DFT results

compound	case	method	C-H distance in the transition state (breaking bond) [Å]	magnitude of the transition state's imaginary frequency (rigid slab) [cm-1]	net Bader charge on the adsorbate in the transition state [e]	zero-point correction to the forward barrier [eV]
C2H4* dissociation to CH2CH* + H* on CH/Ru(0001) with 9.8 CH species/nm²	in-plane cell area 1.02 nm²	rev-vdW-DF2	1.69	757	-0.34	-0.14